With r2SCAN+rVV10, we obtain for Rb2HgBe15NiHf16Te16 (space group P1) (remark: with spin-orbit coupling) a ΔE vs. competing phases of 35 meV atom⁻¹.
Calculations on Ca3Al7Si5 (space group P31m) with r2SCAN yield a ΔE vs. competing phases of 68 meV atom⁻¹ and a D(EF) of 0.24 per eV per atom.
With r2SCAN+rVV10, we obtain for CsAgI2 (space group Pcca) a ΔE vs. competing phases of 11 meV atom⁻¹.
Calculations on ZnV7O17 (space group C2/m) with r2SCAN+U yield a ΔE vs. competing phases of 19 meV atom⁻¹.